DFT results

GGA-PBEsol run on CaPdO3 in #182 (remark: doubtful) finished: harmonic mean of the directional hole effective masses = 2.915 m_0
GGA-PBEsol run on NaCaInF6 in #143 (remark: doubtful) finished: harmonic mean of the directional hole effective masses = 5.733 m_0
DFT-LDA run on LiAgZnBr4 in #82 finished: harmonic mean of the directional hole effective masses = 0.774 m_0, alloy formation enthalpy from the I-4 parent compounds Ag2ZnBr4 and Li2ZnBr4 = 0.433 meV/atom
HSE run on K2MgSiTe4 in #82 (remark: doubtful) finished: harmonic mean of the directional hole effective masses = 0.961 m_0
GGA-PBEsol run on Ag2CdSiSe2Te2 in C2 finished: harmonic mean of the directional hole effective masses = 0.328 m_0, GH = 14.92 GPa, Young's modulus (Voigt–Reuss–Hill average) = 40.61 GPa, Poisson's ratio (Voigt–Reuss–Hill average) = 0.361, vL (polycrystal) = 3.441 km/s
GGA-PBEsol run on AgZnAsS4 in #82 finished: harmonic mean of the directional hole effective masses = 1.211 m_0, GH = 22.86 GPa, Young's modulus (Voigt–Reuss–Hill average) = 57.36 GPa, stiffness matrix element C11 = 57.76 GPa, stiffness matrix element C12 = 29.91 GPa
GGA-PBEsol run on BaSr2O3 in Cmcm (remark: doubtful) finished: harmonic mean of the directional hole effective masses = 0.791 m_0
r²SCAN run on Ba2InRh3O8 in #160 (remark: doubtful) finished: harmonic mean of the directional hole effective masses = 2.698 m_0
r2SCAN+D3(BJ) run on Na2CsNbO4 in I-42m (remark: doubtful) finished: harmonic mean of the directional hole effective masses = 2.366 m_0
GGA-PBEsol run on Cs2MoF5 in #123 (remark: not the ground state; doubtful) finished: harmonic mean of the directional hole effective masses = 2.579 m_0
TASK run on Ba2Sr2AsSe2I in #10 finished: harmonic mean of the directional hole effective masses = 0.727 m_0
GGA-PBEsol run on BaSrSnTe3 in #12 (remark: doubtful) finished: harmonic mean of the directional hole effective masses = 0.456 m_0
GGA-PBEsol run on Hg2SiS4 in #82 finished: harmonic mean of the directional hole effective masses = 0.867 m_0, GH = 19.91 GPa, Young's modulus (Voigt–Reuss–Hill average) = 50.44 GPa, stiffness matrix element C11 = 61.89 GPa, stiffness matrix element C12 = 37.93 GPa, stiffness matrix element C13 = 23.65 GPa
r²SCAN run on Ca3Se2Te in P-3m1 finished: harmonic mean of the directional hole effective masses = 0.448 m_0
r²SCAN run on MgSnPbTe3 in Imm2 finished: harmonic mean of the directional hole effective masses = 0.138 m_0
AM05 run on PbMgSnS3 in #44 finished: harmonic mean of the directional hole effective masses = 0.318 m_0